{"formula": "CoSi", "sg": "P2₁3", "case": "free-standing 1.75 nm thick (100) film, 32-atomic-layer slab, Co/Si termination on both sides, each cut 0.87 Å above the adjacent Co/Si layer", "xc": "PBEsol on rescaled r2SCAN geometries", "remark": "this method missed its lab check on elements' work functions", "work function Φ [eV]": 4.61}
{"formula": "an adlayer of atomic I on Si-terminated TaSi2(10-12)", "case": "1.53 nm² cell", "xc": "rev-vdW-DF2", "work function at an adsorbate density of 5.2 nm⁻² [eV]": 4.65, "mean atoms-in-molecules (Bader) net charge per adsorbate at 5.2 per square nanometre [e]": -0.39, "work function at an adsorbate density of 6.5 nm⁻² [eV]": 4.92, "mean atoms-in-molecules (Bader) net charge per adsorbate at 6.5 per square nanometre [e]": -0.38}
{"formula": "atomic B adlayer on Ir(111)", "case": "A = 1.03 nm²", "xc": "rev-vdW-DF2", "remark": "the surface itself rearranges", "work function at an adsorbate density of 13.6 nm⁻² [eV]": 5.44, "mean atoms-in-molecules (Bader) net charge per adsorbate at 13.6 per square nanometre [e]": 0.15, "work function at an adsorbate density of 15.5 nm⁻² [eV]": 5.37, "mean atoms-in-molecules (Bader) net charge per adsorbate at 15.5 per square nanometre [e]": 0.14, "work function at an adsorbate density of 17.4 nm⁻² [eV]": 5.29, "mean atoms-in-molecules (Bader) net charge per adsorbate at 17.4 per square nanometre [e]": 0.12}
{"formula": "Cu", "sg": "Fm3̄m", "case": "free-standing 0.18 nm thick (100) film, 1 ML thick", "xc": "r2SCAN meta-GGA", "remark": "this method missed its lab check on elements' work functions", "work function Φ [eV]": 4.98}